DFT results

## SrCaSbI (R3m, No. 160)
PBEsol results
volume per atom: 35.9 Å3/atom